Compound & Space group & Theory & Remark & Magnetic moment [μB/atom] \\
\hline
CaCs2O2 & No. 72 & r2SCAN+rVV10 & - & 0.0 \\
Ca3Co6La2 & No. 166 & GGA-PBEsol & the magnetic order is undecided & 0.0 \\
CaN2Si & No. 122 & r2SCAN meta-GGA & - & 0.0 \\
Ba2CuPd & No. 160 & r2SCAN+rVV10 & - & 0.0 \\
As2CsPa & No. 166 & r2SCAN+rVV10 & - & 0.0 \\
Ga20O40PdSn4 & No. 12 & r2SCANh & - & 0.0 \\
Ag3AsSe4 & No. 31 & r2SCAN+rVV10 & - & 0.0 \\
O7S2Ti3Y2 & No. 36 & HSE06 hybrid DFT & - & 0.0 \\
BiCa2Cs2Sb & No. 129 & r2SCAN+rVV10 & - & 0.0 \\
Ge12O48PbSi11 & No. 1 & r2SCAN meta-GGA & - & 0.0 \\
B18F2Li5Mg2NaV8 & No. 156 & r2SCAN meta-GGA & - & 0.0 \\
Ru3SrTa2 & No. 123 & r2SCAN meta-GGA & - & 0.0 \\
CsO6Te2 & No. 166 & r2SCAN meta-GGA & - & 0.0 \\
RaSe4Zn3 & No. 152 & r2SCAN+rVV10 & - & 0.0 \\
Li2Mo3Se4 & P1 & r2SCANh & - & 0.0 \\
Hf7N6Pt2 & No. 164 & r2SCAN meta-GGA & - & 0.0 \\
GeO3Sr & No. 2 & HSEsol & - & 0.0 \\
O3PbTc & No. 227 & r2SCAN meta-GGA & - & 0.5 \\
La & Fm-3m & r2SCAN+rVV10 & - & 0.0 \\
MnSn3O8 & P21/c & r2SCAN+rVV10 & - & 0.0 \\
Ru8PdZn7Sb8 & Fm-3m & r2SCAN+rVV10 & - & 0.0 \\
La3Os2Ru6Y & No. 166 & r2SCAN meta-GGA & - & 0.0 \\
Al2MgNi & No. 123 & r2SCAN meta-GGA & - & 0.0 \\
NTaZr & No. 129 & r2SCAN meta-GGA & - & 0.0 \\